Al1 As1 Ga1 N1 (No. 156) by DFT (PBE) -> cell volume per atom 17.1 Å³/atom
Cd1 Cs2 I6 Pb1 (No. 225) by PET-MAD-S 1.6 (machine-learned potential) -> cell volume per atom 46.4 Å³/atom